First-principles data

crystal & symmetry & method & result \\
\hline
VW$_{3}$S$_{6}$Cl$_{2}$ & P3m1 & r²SCAN+rVV10 & net magnetic moment μ 0.00 μB per atom \\
FeCr$_{2}$Se$_{4}$ & C2/m & r²SCAN+rVV10 & E$_{form}$ -0.69 eV/atom \\
Pt$_{2}$HfSn & P6$_{3}$/mmc & r²SCAN & density ρ 15.37 g/cm^3; energy relative to the most stable decomposition products 47 meV per atom; cohesive energy 6.12 eV/atom; electronic density of states at the Fermi level N(E$_{F}$) 0.62 per eV per atom \\
Bi2OClF3 & C2/m & r²SCAN & density ρ 7.44 g/cm^3; energy relative to the most stable decomposition products 51 meV per atom; cohesive energy 3.67 eV/atom \\